Simulation summary

r2SCAN+rVV10 predicts that Al2ZnTe4 in I-4 has a valence-band hole effective mass within the ab plane of 0.64 m_0 and an effective hole mass along the crystallographic c axis of 0.67 m_0.